With DFT-r2SCAN, we obtain for cleavage through a sheet of Ir on Mo sites in the (100) plane of cubic Mo [Im-3m] (iridium sheet concentration 2.52/nm², equivalent to 1 in every 4 primitive planar cells, neutral supercell, split at an interlayer distance of 1.58 Å) (remark: not checked against measurements; r2SCAN probably overstates the clean faces' magnetism) a change in rigid work of separation per Ir atom relative to the pure crystal of -1.43 eV, a peak tensile stress in unrelaxed cleavage of 39.7 GPa and a relative change in maximum cleavage stress compared with the pristine crystal of -7.3 %.